DFT results

We ran GGA-PBEsol on Li2La2Pr4Ga [I4/mmm, #139] (remark: 4f moments left out) and found that its net magnetic moment is 0.00 μB/atom.
We ran r²SCAN on Lu2ScGaO6 [P21/c, #14] and found that its net magnetic moment is 0.00 μB/atom.
When La3Al2I4 [P21/m, #11] is calculated with r²SCAN, the net magnetic moment is 0.16 μB/atom.
We ran r2SCAN+rVV10 on LiInP2 [P-421m] and found that its net magnetic moment is 0.00 μB/atom.
When CuHgZnBr5 [C222, #21] is calculated with r2SCAN+rVV10, the net magnetic moment is 0.00 μB/atom.
We ran r²SCAN on SrPt2Si [R-3m] and found that its net magnetic moment is 0.00 μB/atom.
We ran r2SCAN+rVV10 on MgIn4 [P-3m1, #164] and found that its net magnetic moment is 0.00 μB/atom.
When KTh2Si6N11 [P4bm] is calculated with r²SCAN, the net magnetic moment is 0.00 μB/atom.
When Nb3MoC4 [Cmmm, #65] is calculated with r²SCAN, the net magnetic moment is 0.00 μB/atom.
When ReRu2Al3Ge2 [P4mm, #99] is calculated with r²SCAN, the net magnetic moment is 0.00 μB/atom.
When ordered InAs0.6P0.4 [C2, #5] is calculated with r2SCAN+rVV10, the net magnetic moment is 0.00 μB/atom.
When MnIr2O4 [Fd-3m] is calculated with r2SCAN+U, the net magnetic moment is 0.00 μB/atom.
When Li5Sc4TaIr4HgSn5 [I-4, #82] is calculated with r²SCAN, the net magnetic moment is 0.00 μB/atom.
When BP3O6N2 [P1, #1] is calculated with r²SCAN, the net magnetic moment is 0.00 μB/atom.
When ScTaCo2Bi2 [I-42d, #122] is calculated with GGA-PBEsol, the net magnetic moment is 0.00 μB/atom.
When LiCu2Bi8Sb [P-3m1, #164] is calculated with r2SCAN+rVV10, the net magnetic moment is 0.00 μB/atom.
We ran r²SCAN on Ca2Al3C4 [C2/m, #12] and found that its net magnetic moment is 0.00 μB/atom.
We ran r²SCAN on Ag3Cd3In [I4mm, #107] and found that its net magnetic moment is 0.00 μB/atom.
When Zr2Nb6MoPb [P4/mmm] is calculated with r²SCAN, the net magnetic moment is 0.00 μB/atom.
We ran r²SCAN on In5S7 [C2/m, #12] and found that its net magnetic moment is 0.00 μB/atom.
When nickel dioxide [Pnma, #62] is calculated with r²SCAN, the net magnetic moment is 0.00 μB/atom.
When Bi2In3Sb4S12Cl3 [C2/m, #12] is calculated with r2SCAN+rVV10, the net magnetic moment is 0.00 μB/atom.
When D024 ZrPd3 [P63/mmc] is calculated with r2SCAN+rVV10, the net magnetic moment is 0.00 μB/atom.
When LiAl4O5(OH)3 [Pm] is calculated with r²SCAN, the net magnetic moment is 0.00 μB/atom.
We ran r²SCAN on Pm3Zn2 [P4/mmm, #123] (remark: 4f moments left out; the magnetic order is undecided) and found that its net magnetic moment is 0.02 μB/atom.
When Cd2PI [P41212] is calculated with r²SCAN, the net magnetic moment is 0.00 μB/atom.
We ran r2SCAN+U on Mg13Ni10O24 [P-1, #2] (remark: the magnetic order is undecided) and found that its net magnetic moment is 0.21 μB/atom.
We ran r²SCAN on Hf3In2P2 [R-3m, #166] and found that its net magnetic moment is 0.00 μB/atom.
When 2H-silicon carbide is calculated with r²SCAN, the net magnetic moment is 0.00 μB/atom.
When FeIr5 [Cmmm, #65] is calculated with r²SCAN, the net magnetic moment is 0.00 μB/atom.
We ran r²SCAN on SiC3 [C2/m, #12] and found that its net magnetic moment is 0.00 μB/atom.
When Sc2Hf3Si3C [P63/mcm, #193] is calculated with r²SCAN, the net magnetic moment is 0.00 μB/atom.